1. Ho3GaO6 [Cmc21, orthorhombic]: r²SCAN (on a learned potential's structures, which DFT didn't relax again where its forces were small, with any size correction from that potential's own relaxations) 3D percolation barrier for interstitial H migration 0.711 eV
2. ZnCrO4 [Cmcm, orthorhombic]: r²SCAN (on a learned potential's structures, which DFT didn't relax again where its forces were small, with any size correction from that potential's own relaxations) (remark: here with no correction for the supercell's size) 3D percolation barrier for interstitial H migration 0.851 eV
3. calcite-type VBO3 [R-3c]: r²SCAN+U (on a learned potential's structures, which DFT didn't relax again where its forces were small, with any size correction from that potential's own relaxations) 3D percolation barrier for interstitial H migration 1.24 eV
4. ScVO3 [Pnma]: r²SCAN+U (on a learned potential's structures, which DFT didn't relax again where its forces were small, with any size correction from that potential's own relaxations) 3D percolation barrier for interstitial H migration 0.825 eV
5. double perovskite Ca2ZnWO6: r²SCAN (on a learned potential's structures, which DFT didn't relax again where its forces were small, with any size correction from that potential's own relaxations) 3D percolation barrier for interstitial H migration 0.504 eV
6. calcite-type InBO3 [R-3c]: r²SCAN (on a learned potential's structures, which DFT didn't relax again where its forces were small, with any size correction from that potential's own relaxations) 3D percolation barrier for interstitial H migration 1.102 eV
7. CaCrTi(PO4)3 [R3c, rhombohedral]: r²SCAN+U (on a learned potential's structures, which DFT didn't relax again where its forces were small, with any size correction from that potential's own relaxations) 3D percolation barrier for interstitial H migration 0.763 eV
8. wakefieldite-(Nd) (NdVO4), ion: H, by: interstitial, directions: 3: r²SCAN (on a learned potential's structures, which DFT didn't relax again where its forces were small, with any size correction from that potential's own relaxations) 3D percolation barrier for interstitial H migration 0.535 eV
9. NaCaTiTaO6 [Pc, monoclinic]: r²SCAN (on a learned potential's structures, which DFT didn't relax again where its forces were small, with any size correction from that potential's own relaxations) 3D percolation barrier for interstitial H migration 0.552 eV
10. β-GaAlO3, ion: H, by: interstitial, directions: 3: r²SCAN (on a learned potential's structures, which DFT didn't relax again where its forces were small, with any size correction from that potential's own relaxations) 3D percolation barrier for interstitial H migration 1.308 eV